Computed values

DFT-r2SCAN gives Ni8Cu3Ga4Sn2Ge2 [R-3m] a K0 of 151 GPa.